the reactant complex of the gas-phase protolysis PtF6 + HN(CH3)2 → Pt(N(CH3)2)F5 + HF (triplet) was studied in ωB97X-D3(BJ), where its r_Pt–F (bond cleaved in the reaction) equals 1.97 Å, its Mayer bond index of the Pt-F bond that the reaction cleaves equals 0.55, its r_H–N (bond cleaved in the reaction) equals 1.06 Å, its Mayer bond index of the H-N bond that the reaction cleaves equals 0.83, its distance between the Pt and N atoms that become bonded in the reaction equals 3.51 Å and its Pt-N Mayer bond order (bond formed by the reaction) equals 0.00.